Formula, Symmetry, Method, Remark, Result, lab value
Cs₃In₂Cl₇, I4/mmm, r²SCAN+rVV10, -, Cs 5p orbital occupancy per atom 6.0; mean energy of the filled cesium 5p states measured from the Fermi level -9.28 eV; In 5s orbital occupancy per atom 1.3; mean energy of the filled indium 5s states measured from the Fermi level -4.48 eV; In 5p orbital occupancy per atom 1.1; Cl 3p orbital occupancy per atom 5.6, -
BaLaAu₁₀, Pmmm, r2SCAN meta-GGA, -, enthalpy of formation -0.5 eV atom⁻¹, -
AgTe, C2/m, r²SCAN+rVV10, -, average interband dielectric loss factor ε″ over the 800–2500 nm band 12, -
K₄Ag₃F₁₀, I4/mmm, r2SCAN meta-GGA, -, net magnetization 0.028 T; spin polarization P at the Fermi energy -9 %, -
Cs3PO3F2, Fmm2, r²SCAN+SOC, -, hole-band spin splitting 0.00 meV; spin splitting of the conduction band 0.00 meV, -
BaCu₃, R3̄m, r2SCAN meta-GGA, -, average partial charge on barium by Bader partitioning 1.16 e; average partial charge on copper by Bader partitioning -0.39 e, -
CaMg₂Pd₂As₂, R3̄m, r2SCAN meta-GGA, -, imaginary part of the dielectric constant due to interband transitions at 0.5 eV 11; imaginary part of the dielectric constant due to interband transitions at 0.75 eV 4.0; imaginary part of the dielectric constant due to interband transitions at 1 eV 7.0; imaginary part of the dielectric constant due to interband transitions at 1.25 eV 13; imaginary part of the dielectric constant due to interband transitions at 1.5 eV 15; imaginary part of the dielectric constant due to interband transitions at 2 eV 10, -
VRe, Pm3̄m, r2SCAN meta-GGA, -, imaginary part of the dielectric constant due to interband transitions at 0.5 eV 169; imaginary part of the dielectric constant due to interband transitions at 0.75 eV 70; imaginary part of the dielectric constant due to interband transitions at 1 eV 37; imaginary part of the dielectric constant due to interband transitions at 1.25 eV 26; imaginary part of the dielectric constant due to interband transitions at 1.5 eV 28; imaginary part of the dielectric constant due to interband transitions at 2 eV 24, -
Sr₂Ag₁₆In, R3m, r2SCAN meta-GGA, -, minimum Ag–In interatomic distance 2.78 Å; shortest Ag–Ag distance 2.79 Å; minimum Sr–Ag interatomic distance 3.40 Å, -
TiNb3(PO4)6, P1, r²SCAN+U, -, elastic constant C45 1.9 GPa; elastic constant C46 5.6 GPa; elastic constant C56 6.0 GPa, -
NiGeF₆, R3̄, r²SCAN+U, -, average partial charge on nickel by Bader partitioning 1.56 e; average partial charge on germanium by Bader partitioning 2.83 e; average partial charge on fluorine by Bader partitioning -0.73 e, -
KYGe₂O₆, C2/c, r2SCAN meta-GGA, -, electron band mass 0.49 m0, -
PdZn2, Cmm2, r2SCAN meta-GGA, -, Pd 4d orbital occupancy per atom 9.6; mean energy of the filled palladium 4d states measured from the Fermi level -3.40 eV; Zn 3d orbital occupancy per atom 10; mean energy of the filled zinc 3d states measured from the Fermi level -7.63 eV, -
Y₂Cr₂Ge₂C, C2/m, r2SCAN meta-GGA, -, ρλ product along the least favorable axis 79.4 ×10⁻¹⁶ Ω m², -
Mg₃Ir₄Ge₄, Immm, r2SCAN meta-GGA, -, unscreened Drude plasma energy 3.85 eV; lowest bare plasma energy over all polarisations 3.47 eV; energy of the lowest plasmon mode 19.44 eV; solar absorptivity of the opaque material 47 %; luminous transmittance of a 10 nm thick film 29 %; spectral width of the hyperbolic regime 0.00 eV, -
CsPa(AsO₄)₂, P3̄m1, r2SCAN meta-GGA, -, EFG V_zz (Cs) 6.76 ×10²¹ V/m²; EFG asymmetry parameter η at the Cs site 0.00; modulus of the cesium nuclear quadrupole coupling e²Qq/h 0.561 MHz; Cs NQR frequency ν_NQR (highest line) 0.120 MHz; EFG V_zz (Pa) -0.86 ×10²¹ V/m²; EFG asymmetry parameter η at the Pa site 0.00, -
Zr₂PtAu, P2₁/m, r2SCAN meta-GGA, -, imaginary part of the dielectric constant due to interband transitions at 3 eV 10; imaginary part of the dielectric constant due to interband transitions at 5 eV 9.2, -
ScZr, Pmmn, r2SCAN meta-GGA, -, g(E_F) 1.35 per eV per atom, -
Li₂GdTmF₈, I4̄, r²SCAN shifted to the HSE06 gap, -, long-wavelength limit of the optical refractive index n_∞ 1.46; ε_inf 2.13; index of refraction at 589 nm 1.47; long-wavelength birefringence 0.011; double refraction for 589 nm light 0.012; reciprocal dispersive power 130, -
C₁₂H₃₄Gd₂N₂O₂₆P₄, P1̄, r²SCAN+rVV10, -, Gd local moment 6.87 μB, -
Ca₃Zr₂SnN₆, C2/m, r2SCAN meta-GGA, -, m_h* (14° from a) 0.81 m0; hole effective mass along the b axis 0.88 m0; m* of holes at 14° from the normal to (001) 1.2 m0, -
LiSr2PuO6, P21/c, HSE06 hybrid DFT, -, theoretical bandgap energy 3.4 eV, -
UIr, Cmcm, r2SCAN meta-GGA, -, PDOS(E_F) of uranium 6d orbitals per eV per atom of U 0.58; PDOS(E_F) of uranium 5f orbitals per eV per atom of U 1.95; PDOS(E_F) of iridium 5d orbitals per eV per atom of Ir 0.20, -
NaDySe₂, R3̄m, r²SCAN+rVV10, -, electron band mass 0.49 m0, -
FrAuH3, I4/mmm, r2SCAN meta-GGA, -, electron effective mass in the ab plane 0.44 m0; m_e* along c 0.41 m0, -
Ni₂BiAs, Pbcm, r2SCAN meta-GGA, -, EFG V_zz (Bi) -20.3 ×10²¹ V/m²; EFG asymmetry parameter η at the Bi site 0.63; modulus of the bismuth nuclear quadrupole coupling e²Qq/h 207 MHz; Bi NQR frequency ν_NQR (highest line) 33.4 MHz; EFG V_zz (As) -2.54 ×10²¹ V/m²; EFG asymmetry parameter η at the As site 0.77, -
NaInWF₆, P3̄1c, r²SCAN+SOC, "may be wrong, to judge by measurements", net spin magnetization 0.14 T, -
omega-Hf, -, r2SCAN meta-GGA, "metallic, and in good metals electrons carry most of the heat", electron thermal conductivity k_e at 300 K (WF law) 20 W/mK; B/G 1.64; longitudinal speed of sound 3.89 km/s; transverse sound velocity 2.26 km/s; mean acoustic wave velocity 2.51 km/s; T_D 266 K; lower limit of lattice thermal conductivity 0.60 W/mK, "Hf (P63/mmc): longitudinal speed of sound = 3.86 km/s (ultrasonic), Debye temperature = 254 K; Hf (hcp, P63/mmc): transverse speed of sound = 2000 m/s"
CaPt₂Si₂, I4/mmm, r2SCAN meta-GGA, -, 400–700 nm absorption cross section per volume of a sphere in water in the small-particle limit 24 μm²/μm³; 700–1350 nm absorption cross section per volume of a sphere in water in the small-particle limit 3.8 μm²/μm³, -
BaNiHfS₃, Cmcm, r2SCAN meta-GGA, -, B/G 1.82; longitudinal speed of sound 4.67 km/s; transverse sound velocity 2.63 km/s; mean acoustic wave velocity 2.93 km/s; T_D 319 K; lower limit of lattice thermal conductivity 0.74 W/mK, -
CaVO₂(PO₄), P2₁/c, r2SCAN meta-GGA, -, splitting of the top two valence bands 0.00 eV, -
NiRu₂B₂, P4/mbm, r2SCAN meta-GGA, -, g(E_F) 0.61 per eV per atom, -